Computed values

Compound & System & Functional & Remark & ΔE$_{ads}$ before reaction (negative if bound) [eV] & Reaction energy at infinite separation of both reactants and products [eV] & ΔE from separated reactants to adsorbed products, prior to desorption [eV] & Energy of the desorbed gaseous product relative to its adsorbed state [eV] \\
\hline
a-SiO$_{2}$ surface, F surface density 4.1 nm⁻² & ligand transfer F* + In(CH3)3 → CH3* + InF(CH3)2, which hands CH3 to a top Si atom (originally bonded to 3 O and 1 F), simulation cell with a 1.45 nm² cross-section parallel to the surface & RPBE//r²SCAN+rVV10 & not checked against measurements; one patch of a glass that a learned potential made; the surface is metastable, as it has a lower form & 0.31 & 0.01 & 0.32 & -0.30 \\